Simulation summary

## La5Mg8Ge8 (C2/m)
r²SCAN results
Bader volume averaged over La sites: 24.3 Å³
Bader volume averaged over Mg sites: 7.5 Å³
Bader volume averaged over Ge sites: 40.9 Å³

## Ba3CaAl8 (R3m)
r²SCAN results
Bader volume averaged over Ba sites: 26.2 Å³
Bader volume averaged over Ca sites: 15.6 Å³
Bader volume averaged over Al sites: 25.1 Å³

## Ir$_2$Co$_3$Ca$_2$B$_4$ (Fmmm)
r²SCAN results
Bader volume averaged over Ca sites: 11.9 Å³
Bader volume averaged over Co sites: 12.1 Å³
Bader volume averaged over Ir sites: 17.9 Å³
Bader volume averaged over B sites: 9.4 Å³

## PuFr$_2$Cl$_6$ (P-3m1)
r2SCAN+U results
Bader volume averaged over Fr sites: 43.2 Å³
Bader volume averaged over Pu sites: 17.9 Å³
Bader volume averaged over Cl sites: 34.0 Å³

## Ac2FeSnO6 (P21/c)
r2SCAN+U results
Bader volume averaged over Fe sites: 9.3 Å³
Bader volume averaged over Ac sites: 20.7 Å³
Bader volume averaged over Sn sites: 9.6 Å³
Bader volume averaged over O sites: 13.2 Å³

## Ca3BiO6 (R-3)
r²SCAN results
Bader volume averaged over Ca sites: 12.3 Å³
Bader volume averaged over Bi sites: 12.7 Å³
Bader volume averaged over O sites: 17.0 Å³

## RuCaBN (P4/nmm)
r²SCAN results
Bader volume averaged over Ca sites: 11.9 Å³
Bader volume averaged over Ru sites: 16.6 Å³
Bader volume averaged over B sites: 6.1 Å³
Bader volume averaged over N sites: 17.1 Å³

## Rh$_2$Ca$_2$Si (C2/c)
r²SCAN results
Bader volume averaged over Ca sites: 14.2 Å³
Bader volume averaged over Rh sites: 27.2 Å³
Bader volume averaged over Si sites: 17.9 Å³

## Y$_8$Ge$_3$PSe$_4$ (R-3m)
r²SCAN results
Bader volume averaged over Y sites: 16.0 Å³
Bader volume averaged over Ge sites: 34.1 Å³
Bader volume averaged over P sites: 32.0 Å³
Bader volume averaged over Se sites: 33.2 Å³

## TiS$_2$I$_2$ (C2/m)
r2SCAN+rVV10 results
Bader volume averaged over Ti sites: 9.7 Å³
Bader volume averaged over S sites: 25.0 Å³
Bader volume averaged over I sites: 40.8 Å³

## Al$_4$V$_2$Zr (I4/mmm)
r²SCAN results
Bader volume averaged over Zr sites: 16.2 Å³
Bader volume averaged over V sites: 13.7 Å³
Bader volume averaged over Al sites: 17.2 Å³

## EuRu4P12 (Im-3)
r²SCAN results
Bader volume averaged over Eu sites: 17.2 Å³
Bader volume averaged over Ru sites: 15.1 Å³
Bader volume averaged over P sites: 15.4 Å³

## Sc3BC3 (Cmcm)
r²SCAN results
Bader volume averaged over Sc sites: 9.8 Å³
Bader volume averaged over B sites: 4.7 Å³
Bader volume averaged over C sites: 17.3 Å³

## Pt$_6$Sr$_2$GeP (Pmmn)
r²SCAN results
Bader volume averaged over Sr sites: 17.2 Å³
Bader volume averaged over Pt sites: 22.3 Å³
Bader volume averaged over Ge sites: 15.2 Å³
Bader volume averaged over P sites: 13.7 Å³

## Cu2MgSiSe2S2 (C2)
r²SCAN results
Bader volume averaged over Cu sites: 14.6 Å³
Bader volume averaged over Mg sites: 6.7 Å³
Bader volume averaged over Si sites: 7.5 Å³
Bader volume averaged over Se sites: 31.4 Å³
Bader volume averaged over S sites: 27.6 Å³

## Zn$_2$CoLa$_6$ (P-62m)
r²SCAN results
Bader volume averaged over La sites: 28.8 Å³
Bader volume averaged over Co sites: 22.1 Å³
Bader volume averaged over Zn sites: 30.0 Å³

## RhPtSn4 (P4/mmm)
r²SCAN results
Bader volume averaged over Rh sites: 21.1 Å³
Bader volume averaged over Pt sites: 24.5 Å³
Bader volume averaged over Sn sites: 21.4 Å³

## strontium cobaltite (SrCoO$_3$) (R-3m)
r2SCAN+U results
Bader volume averaged over Sr sites: 14.9 Å³
Bader volume averaged over Co sites: 6.8 Å³
Bader volume averaged over O sites: 11.5 Å³

## CaLa3Ir2 (Ibam)
r²SCAN results
Bader volume averaged over Ca sites: 19.1 Å³
Bader volume averaged over La sites: 26.5 Å³
Bader volume averaged over Ir sites: 40.8 Å³

## BaNa$_5$Cl$_7$ (Cmcm)
r2SCAN+rVV10 results
Bader volume averaged over Na sites: 9.1 Å³
Bader volume averaged over Ba sites: 25.8 Å³
Bader volume averaged over Cl sites: 33.9 Å³

## Al$_6$Ru$_5$Mn (Cmmm)
r²SCAN results
Bader volume averaged over Mn sites: 13.5 Å³
Bader volume averaged over Ru sites: 22.9 Å³
Bader volume averaged over Al sites: 5.5 Å³

## GaNb3O9 (Pmc21)
r²SCAN results
Bader volume averaged over Ga sites: 8.6 Å³
Bader volume averaged over Nb sites: 9.3 Å³
Bader volume averaged over O sites: 13.4 Å³

## Sn$_3$AuSr$_2$ (Fmmm)
r²SCAN results
Bader volume averaged over Sr sites: 21.5 Å³
Bader volume averaged over Au sites: 34.0 Å³
Bader volume averaged over Sn sites: 35.8 Å³

## LaMg2Ga6 (Immm)
r²SCAN results
Bader volume averaged over La sites: 24.2 Å³
Bader volume averaged over Mg sites: 6.4 Å³
Bader volume averaged over Ga sites: 24.6 Å³

## ScHfNi4Ga2 (P-6m2)
r²SCAN results
Bader volume averaged over Sc sites: 10.5 Å³
Bader volume averaged over Hf sites: 13.5 Å³
Bader volume averaged over Ni sites: 15.0 Å³
Bader volume averaged over Ga sites: 14.9 Å³

## GaScYGe (Amm2)
r²SCAN results
Bader volume averaged over Y sites: 16.7 Å³
Bader volume averaged over Sc sites: 13.3 Å³
Bader volume averaged over Ga sites: 26.4 Å³
Bader volume averaged over Ge sites: 29.2 Å³

## PuNiC2 (Amm2)
r²SCAN results
Bader volume averaged over Pu sites: 18.8 Å³
Bader volume averaged over Ni sites: 11.8 Å³
Bader volume averaged over C sites: 10.1 Å³

## Rb$_2$Fe(SO$_4$)$_2$·6H$_2$O (P2$_1$/c)
r2SCAN+U results
Bader volume averaged over Rb sites: 27.1 Å³
Bader volume averaged over Fe sites: 9.9 Å³
Bader volume averaged over H sites: 1.7 Å³
Bader volume averaged over S sites: 3.6 Å³
Bader volume averaged over O sites: 17.8 Å³

## Sn$_3$Nb$_{12}$Te (Pmmm)
r²SCAN results
Bader volume averaged over Nb sites: 17.2 Å³
Bader volume averaged over Sn sites: 22.2 Å³
Bader volume averaged over Te sites: 23.8 Å³

## FeInUS3 (Cmcm)
r²SCAN results
Bader volume averaged over Fe sites: 12.4 Å³
Bader volume averaged over In sites: 29.2 Å³
Bader volume averaged over U sites: 19.5 Å³
Bader volume averaged over S sites: 27.6 Å³

## vanadium(III) fluoride (VF$_3$) (C2/c)
r2SCAN+U results
Bader volume averaged over V sites: 7.8 Å³
Bader volume averaged over F sites: 14.2 Å³

## In$_3$NiY$_2$ (Pmm2)
r²SCAN results
Bader volume averaged over Y sites: 17.2 Å³
Bader volume averaged over Ni sites: 20.8 Å³
Bader volume averaged over In sites: 28.2 Å³